Computed values

| Compound | Space group | Case | Theory | Remark | Result |
|---|---|---|---|---|---|
| HgO | P3221 | - | r2SCAN+D3(BJ) | doubtful | average nearest-neighbour interatomic distance 2.036 angstrom; shortest Hg–X distance (X in the first shell) 2.036 angstrom; distance from mercury to the furthest atom in its first coordination sphere 2.036 angstrom |
| hexagonal ZrGa2 | No. 191 | +4.5% shear strain between [0001] and [11-20] | DFT-r2SCAN | - | average nearest-neighbour interatomic distance 2.551 angstrom; shortest Ga–X distance (X in the first shell) 2.361 angstrom; distance from gallium to the furthest atom in its first coordination sphere 2.363 angstrom |
| trigonal Ti2Mo2Se5Te3 | No. 156 | on the lattice of W2Mo2Se5Te3 | r2SCAN+rVV10 | - | average nearest-neighbour interatomic distance 2.578 angstrom; mean distance between the titanium site and the 6 closest atoms 2.632 angstrom |
| monoclinic TiSn2Se6 | No. 12 | on the lattice of ZrSn2Se6 | r2SCAN+rVV10 | - | average nearest-neighbour interatomic distance 2.653 angstrom; mean distance between the titanium site and the 6 closest atoms 2.613 angstrom |